Q: What does HSE06 hybrid DFT give for Ba3MnRu2O9 (space group P-3m1)?
A: The sizes of the largest moments within atomic spheres (Mn) is 4.14 μB, the sizes of the largest moments within atomic spheres (Ru) is 1.47 μB and the sizes of the largest moments within atomic spheres (O) is 0.15 μB.

Q: What does HSE06 hybrid DFT give for C12H16N3O2 (space group C2/c)?
A: The sizes of the largest moments within atomic spheres (O) is 0.18 μB and the sizes of the largest moments within atomic spheres (N) is 0.15 μB.

Q: What does HSE06 hybrid DFT give for Cs3TlFe2Cl8 (space group C2)?
A: The sizes of the largest moments within atomic spheres (Fe) is 3.48 μB.

Q: What does HSE06 hybrid DFT give for LaMn3Sc4O12 (space group Im-3)?
A: The sizes of the largest moments within atomic spheres (Mn) is 3.34 μB.